First-principles data

ωB97X-D3(BJ) predicts that gaseous SiH2=NH (name: silanimine) has a shortest Si-H bond length of 1.474 Å, a longest Si-H bond length of 1.486 Å, a Si-N distance of 1.587 Å and a N-H bond length of 1.011 Å.